[HISS] ZrTaTiWC4 in Cm: density of states within about 0.4 eV of the Fermi level = 0.263 states/eV per atom
[r²SCAN+rVV10] ZrNbN in P4/nmm, (100) surface plane, 4.9 Å film: surface energy = 2.68 J/m²